Calculated properties

r2SCAN run on W (Im3̄m, No. 229), ordered alloy formed by replacing 1 out of every 16 W atoms with In, neutral W15In cell of symmetry Pm-3m, in tension along [100], other stresses relaxed finished: distance between the W-W neighbours that the load stretches most (at 12.5% tensile strain) = 3.713 Å, distance between the W-W neighbours that the load stretches most (at 15% tensile strain) = 3.811 Å, distance between the W-W neighbours that the load stretches most (at 17.5% tensile strain) = 3.907 Å, distance between the W-W neighbours that the load stretches most (at 18.1% tensile strain) = 3.928 Å, distance between the W-W neighbours that the load stretches most (at 18.8% tensile strain) = 3.946 Å, distance between the W-W neighbours that the load stretches most (at 19.4% tensile strain) = 3.957 Å
r²SCAN-D4//ωB97X-D3(BJ) run on protonolysis reaction MoOF₄(g) + H₂O₂(g) → MoO(OOH)F₃(g) + HF(g) (remark: the same calculation in ωB97M-V missed its lab check on transition metals' reaction enthalpies) finished: reaction enthalpy at 298 K = 1.6 kJ/mol